Computed values

ZnAlAsTe [#31]; HSE06 with spin-orbit coupling; overall weight of one spin axis in the VB-edge spin texture with the HSE06 hybrid functional 100 %; CBM spin splitting (HSE06) 0.000 meV; coefficient of the k-linear term in the conduction-band-edge spin splitting calculated with HSE06 0.00 eV Å; relative weight of the Rashba component in the HSE06 conduction-band-edge spin texture 0.00 %; valley splitting Δ_v of the valence band edge at the HSE06 level 0.000 meV; HSE06 lowest direct band gap minus fundamental band gap, both including spin–orbit coupling 0.00 eV